interstitial W in 42% H a-SiC:H, charge 0, mean over cells' lowest sites
functional: HSE06 on r²SCAN geometries
remark: not checked against measurements; the glass is a bond-switching model
solution energy relative to an isolated W atom: -4.36 eV

Zn atom dissolved interstitially in amorphous TiSi, relaxed from the largest voids, mean over sites
functional: RPBE on r²SCAN geometries
remark: not checked against measurements; a learned potential made the glass
insertion energy relative to bulk Zn: 0.61 eV